Computed values

alpha-quartz SiO<sub>2</sub> (P3<sub>2</sub>21), Ir interstitial defect (Ir<sub>i</sub>), net spin 1 μB at charge +2 and 2 μB at charge +1, in a metastable form at charge +1 | r2SCAN (remark: a lower electronic state was found; from an extrapolated curve; such barriers missed their lab check, and real ones can be far lower) | classical capture barrier from the configuration-coordinate curves (electron capture at charge +2): 2.40 eV
CH<sub>3</sub>CH<sub>2</sub>NHCH<sub>3</sub>* -> CH<sub>3</sub>CHNHCH<sub>3</sub>* + H* on δ-Ni<sub>2</sub>Si(100) with Ni termination, in the b < a < c setting | rev-vdW-DF2 | C-H distance in the transition state (breaking bond): 1.53 Å | magnitude of the transition state's imaginary frequency (rigid slab): 565 cm-1 | net Bader charge on the adsorbate in the transition state: 0.15 e | zero-point correction to the forward barrier: -0.17 eV
Ir(CO)* → Ir* + CO* on the Si-terminated IrSi(011) surface (b < a < c) | rev-vdW-DF2 | Ir-C distance in the transition state (breaking bond): 2.64 Å | magnitude of the transition state's imaginary frequency (rigid slab): 122 cm-1 | net Bader charge on the adsorbate in the transition state: -1.07 e | zero-point correction to the forward barrier: -0.03 eV
splitting of chemisorbed Mo(OH) into a molybdenum adatom and adsorbed OH on Mo(110) | optB88-vdW//rev-vdW-DF2 (remark: this method puts whole depositions too far uphill) | reaction energy (each species adsorbed separately): -0.37 eV